Calculated properties

Crystal; System; Functional; Remark; Result
single gas-phase pair of neutral Cl and Au atoms; lowest electronic state found, head-on collision, vs. center-of-mass energy; scalar-relativistic ωB97M-V; not checked against measurements; "closest-approach distance at 1000 eV 0.609 Å; closest-approach distance at 3000 eV 0.428 Å"
single gas-phase pair of neutral C and Al atoms; lowest electronic state found, head-on collision, vs. center-of-mass energy; scalar-relativistic MP2; not checked against measurements; "closest-approach distance at 1000 eV 0.2806 Å; closest-approach distance at 3000 eV 0.1537 Å"
single gas-phase pair of neutral Pd and Xe atoms; lowest electronic state found, head-on collision, vs. center-of-mass energy; scalar-relativistic CCSD(T); "not checked against measurements; less sure, as one determinant describes the pair poorly"; "closest-approach distance at 300 eV 0.987 Å; closest-approach distance at 1000 eV 0.725 Å"
single gas-phase pair of neutral B and Sc atoms; lowest electronic state found, head-on collision, vs. center-of-mass energy; scalar-relativistic ωB97M-V; not checked against measurements; "closest-approach distance at 1000 eV 0.3045 Å; closest-approach distance at 3000 eV 0.1793 Å"